Formula, Space group, Case, experiment, Theory, Result
Hf4N3Se2, "R-3m, No. 166", -, -, DFT (r2SCAN), atomic volume 15.3 Å³/atom
Ga2TlKTe3(10-1), "C2/m, No. 12", -, -, r2SCAN+rVV10, surface energy 0.30 J/m²
NbCuCs2Te4, "C2, No. 5", -, -, DFT (r2SCAN), K_0 14 GPa
V4Nb2O9, "P3c1, No. 158", "double counting: following, bands: r2scan, kelvin: 600, wavelength: 633", -, r2SCAN+DMFT at 600 K with no U on the anions, paramagnetic band gap in the DMFT optical calculation 1.3 eV; DMFT absorption coefficient at 633 nm 10.9 per μm; solar-weighted absorptance of the 200-nm-thick insulator film from dynamical mean-field theory 57 %
CaBaPH, "R3m, No. 160", -, -, r2SCAN+rVV10, atomic volume 26.4 Å³/atom
Nd2Te3, "Pnma, No. 62", -, "density 7 g/cm³ (orthorhombic, 298 K)", r2SCAN+rVV10, crystal density 6.86 g/cc; formation energy with respect to competing phases -66 meV/atom
Hf2SiAsTe2, "P-4m2, No. 115", -, -, DFT (r2SCAN), modulus of rigidity 27 GPa; Young's modulus of elasticity 66 GPa
PtSnS4, P2/m, -, -, HSE06+D3, net magnetization 0.00 μB/atom
CrTiNbO6, P312, -, -, hybrid DFT (HSE06), calculated E_gap 3.33 eV
Zn2NiTi, "Fm-3m, No. 225", -, -, "r2SCAN, from the Fermi surface", ⟨ω_p⟩ 3.07 eV
Ga2AuIr8Ta9Ge7, "Imm2, No. 44", -, -, DFT (r2SCAN), formation energy from the elements -0.62 eV atom⁻¹
In2CaO, "P4/nmm, No. 129", spin-paired calculation, -, DFT (r2SCAN), atomic volume 20.4 Å³/atom
PbSe3(102), "P21/m, No. 11", -, -, r2SCAN+rVV10, surface energy 0.25 J/m²
Mo4BiCs5O16, "C2/c, No. 15", -, -, DFT (r2SCAN), net magnetization 0.00 μB/atom
CuAgSb2Se4, "C2/c, No. 15", -, -, "r2SCAN with the gap of HSE06, with independent particles", maximum principal index of refraction at λ = 1550 nm 3.75
Sn2InSbO8, "C2/m, No. 12", -, -, DFT (r2SCAN), calculated E_gap 1.72 eV
VTl5O5, "P1, No. 1", -, -, r2SCAN+rVV10, K_0 27 GPa
Fe6KGeTe2Se6, "Imm2, No. 44", -, -, DFT (r2SCAN), crystal density 4.96 g/cc; formation energy with respect to competing phases 81 meV/atom; E_coh 3.67 eV atom⁻¹; electronic density of states at the Fermi level N(E_F) 0.27 per eV per atom
BeMoSi, "Fdd2, No. 43", -, -, DFT (PBEsol), crystal density 6.04 g/cc; formation energy with respect to competing phases 227 meV/atom; electronic density of states at the Fermi level N(E_F) 0.34 per eV per atom
half-Heusler CoVGe, -, temperature: 300, -, "Boltzmann equation in PET-MAD, on a structure that the potential relaxed and DFT didn't", "mean lattice thermal conductivity κ_L at 300 K (BTE, machine learning potential) 29.02 W/m·K; κ_ph at 300 K along the most thermally conductive direction, from the BTE using a machine learning potential (MLP) 29.02 W/m·K; smallest principal value of the MLIP-based BTE lattice thermal conductivity tensor at 300 K 29.02 W/m·K; max/min LTC anisotropy at 300 K (MLIP-BTE) 1.00; Tr(κ_L)/3 of the isotope-pure crystal at 300 K from the phonon Boltzmann equation with an ML interatomic potential 31.27 W/m·K; mean ratio of phonon linewidth to phonon frequency at 300 K from the Boltzmann equation with MLIP force constants 0.35 %"
Sc2Se2S, "R-3m, No. 166", -, -, r2SCAN+rVV10, crystal density 4.06 g/cc; formation energy with respect to competing phases 76 meV/atom; E_coh 5.36 eV atom⁻¹
OsHfAs, "P31m, No. 157", -, -, r2SCAN+rVV10, atomic volume 16.1 Å³/atom
TiZr2N, "Immm, No. 71", -, -, DFT (r2SCAN), crystal density 5.99 g/cc; formation energy with respect to competing phases 31 meV/atom; E_coh 6.25 eV atom⁻¹; electronic density of states at the Fermi level N(E_F) 0.60 per eV per atom
Sn2Sr3O5S2, "I4/mmm, No. 139", -, -, r2SCAN+rVV10, modulus of rigidity 63 GPa; Young's modulus of elasticity 156 GPa